Calculated properties

Q: What does r2SCAN+SOC give for orthorhombic Ir1 Ti3 (Cmcm)?
A: The formation enthalpy is -0.61 eV atom⁻¹.

Task: estimate the optB88-vdW result for BaInGa2Ge (Imm2) (remark: doubtful: it includes the strain energy of another functional's geometry).
Answer: formation enthalpy -0.43 eV atom⁻¹

Task: estimate the PBEsol result for CaAu2InS4 (I-42m).
Answer: formation enthalpy -0.67 eV atom⁻¹

Task: estimate the r2SCAN result for rhombohedral C2 Nb2 Ta1 (R-3m).
Answer: formation enthalpy -0.70 eV atom⁻¹

Q: What does r2SCAN give for cubic Al1 Mo1 Nb1 Ni1 (F-43m)?
A: The formation enthalpy is -0.14 eV atom⁻¹.

Task: estimate the BEEF-vdW result for hexagonal Se2 V1 (P6_3mc).
Answer: formation enthalpy -0.66 eV atom⁻¹

Task: estimate the r2SCAN result for tetragonal Ag1 Br4 Fr2 I2 Lu1 (I4/mmm).
Answer: formation enthalpy -1.77 eV atom⁻¹

Q: What does LDA give for rhombohedral O9 Sr3 W2 (R-3m)?
A: The formation enthalpy is -3.15 eV atom⁻¹.

Task: estimate the PET-OMat-S (machine-learned potential) result for Hf4IrAu (P4/mmm).
Answer: formation enthalpy -0.57 eV atom⁻¹

Q: What does r2SCAN-L give for HgZn4Te5 (I-4) (remark: doubtful: it includes the strain energy of another functional's geometry)?
A: The formation enthalpy is -0.45 eV atom⁻¹.

Q: What does MS0 give for AlIn3Te4 (I422)?
A: The formation enthalpy is -0.12 eV atom⁻¹.

Q: What does HSE06 give for cubic Ga1 Mn1 Pd2 (Fm-3m)?
A: The formation enthalpy is -0.77 eV atom⁻¹.
In experiments on it, the formation enthalpy is -218 kJ/mol, or -0.565 eV/atom (L21).

Q: What does r2SCAN+rVV10+SOC give for SbAs3S2Se4 (Cm)?
A: The formation enthalpy is -0.17 eV atom⁻¹.

Q: What does LAK give for hexagonal Ge1 Nb1 Ni1 (P-62m)?
A: The formation enthalpy is -0.42 eV atom⁻¹.

Task: estimate the PBEsol result for Ge5Si2C (Cmm2).
Answer: formation enthalpy 0.25 eV atom⁻¹

Q: What does rVV10 give for Hf3TeSe (Cmcm)?
A: The formation enthalpy is -0.69 eV atom⁻¹.

Q: What does HSE06 give for trigonal Ag1 Au2 Sn2 (P3m1) (remark: doubtful: it includes the strain energy of another functional's geometry)?
A: The formation enthalpy is -0.02 eV atom⁻¹.

Task: estimate the r2SCAN result for AlBP2 (P3m1).
Answer: formation enthalpy -0.31 eV atom⁻¹

Task: estimate the r2SCAN result for hexagonal Al3 Ca3 Cu1 Ge2 (P-62m).
Answer: formation enthalpy -0.53 eV atom⁻¹

Q: What does vdW-DF2 give for monoclinic Au3 O6 Sc1 Y2 (C2/m) (remark: doubtful: it includes the strain energy of another functional's geometry)?
A: The formation enthalpy is -2.52 eV atom⁻¹.

Task: estimate the r2SCAN result for orthorhombic Pd3 S1 (Cmcm).
Answer: formation enthalpy -0.29 eV atom⁻¹

Task: estimate the GAM result for cubic Cu1 Ga1 Mg1 Pd1 (F-43m).
Answer: formation enthalpy -0.48 eV atom⁻¹

Task: estimate the PBEsol result for SrAcGaO4 (I4mm).
Answer: formation enthalpy -2.79 eV atom⁻¹

Task: estimate the HSE06 result for TiNi4Ga (Cmmm).
Answer: formation enthalpy -0.20 eV atom⁻¹